parallel bilayer of WSi2N4 on MoSi2N4 with its upper layer shifted 1/6 of the cell's long diagonal from AbBcBbA AbBcBbA stacking, sites lettered from the bottom, anions in capitals, strained to a common lattice, AbBcBbA BcCaCcB is at 1/3; r²SCAN+rVV10 (remark: not checked against measurements); energy relative to AbBcBbA BcCaCcB stacking: 37.92 meV per unit cell; vertical distance between the nearest atomic planes of adjacent layers: 3.253 angstrom; out-of-plane potential difference (top minus bottom, in vacuum): 27.3 mV